Simulation summary

Crystal  Space group  System  Method  Nearest-neighbour Br–Hf distance, charge state +1 [Å]  off-center displacement of Br (charge state +1) [Å]  Nearest-neighbour Br–Hf distance, charge state 0 [Å]  off-center displacement of Br (charge state 0) [Å]  Nearest-neighbour Br–Hf distance, charge state -1 [Å]  off-center displacement of Br (charge state -1) [Å]
HfZrO4  Cmmm  Br on O's site, on the 4g site with 1 Hf + 2 Zr neighbours at a mean 2.10 Å  HSE06  2.49  0.45  2.49  0.38  2.49  0.32